* Nb2W3Pt in Cmmm: PBEsol+DMFT theoretical electronic band gap 0.00 eV